Q: What does vdW-DF-cx give for Al3P2N in P-4m2, #115?
A: The enthalpy of formation is -0.77 eV/atom.

Task: estimate the r2SCAN+D3(BJ)-ATM+SOC result for Cu3Zn2Al in Cmmm.
Answer: enthalpy of formation -0.16 eV/atom